With PET-OMat-S (machine-learned potential), we obtain for a neutral Ga_{Rh} center in LiRh4GaO8 in F-43m (56 atoms per supercell, pure elements as reference) a formation enthalpy of -3.0 eV. With r²SCAN+D3(BJ), we obtain for a neutral V_{Li} center in LiYW2O8 in P2/c (48 atoms per supercell, pure elements as reference) a formation enthalpy of 6.1 eV. Calculations on a neutral Al_{Nb} center in D022 NbAl3 in I4/mmm (in the niobium-rich limit, using a cell of 36 atoms) with r²SCAN yield a formation enthalpy of 4.1 eV. With HSE06, we obtain for a neutral V_{Sn} center in Ti6PdSn in Pm-3 (32 atoms per supercell, pure elements as reference) (remark: doubtful: it includes the strain energy of another functional's geometry) a formation enthalpy of 4.4 eV. With AM05, we obtain for a neutral Ga vacancy (site 2 of 5) in InGa5As5Sb in Pm (24-atom cell, from the pure elements) (remark: doubtful: it includes the strain energy of another functional's geometry) a formation enthalpy of 3.0 eV. With LDA, we obtain for a neutral V_{As} center (site 2 of 2) in ordered In0.75Al0.25P0.75As0.25 in Cm (32 atoms per supercell, pure elements as reference) (remark: doubtful: it includes the strain energy of another functional's geometry) a formation enthalpy of 3.2 eV. Calculations on a neutral Zr_{Rh} center in ZrRhCuSi2 in I-4m2 (25 atoms per supercell, pure elements as reference) with r²SCAN yield a formation enthalpy of 2.4 eV. Calculations on a neutral Ge_{Te} center (next to 1 Ag, 2 Ge and 3 La) in LaAgGeTe3 in P21/m (24 atoms per supercell, pure elements as reference) with r²SCAN+SOC (remark: doubtful: it includes the strain energy of another functional's geometry) yield a formation enthalpy of 2.4 eV. With HSE06, we obtain for a neutral In_{Gd} center (site 1 of 2) in Gd3InO6 in Cmc21 (40 atoms per supercell, pure elements as reference) (remark: doubtful: it includes the strain energy of another functional's geometry) a formation enthalpy of 5.7 eV. With optB88-vdW, we obtain for a neutral O vacancy (site 2 of 4) in SrNb7O9 in P4/mmm (34-atom cell, from the pure elements) (remark: doubtful: it includes the strain energy of another functional's geometry) a formation enthalpy of 6.3 eV. Calculations on a neutral V_{Sn} center in TiSn3S7Se in R3m (24 atoms per supercell, pure elements as reference) with GGA-PBEsol yield a formation enthalpy of 1.8 eV. Calculations on a neutral O_{i} center in Cs4SrSn3Se9 in R3 (34 atoms per supercell, pure elements as reference) with GGA-PBEsol yield a formation enthalpy of -0.6 eV.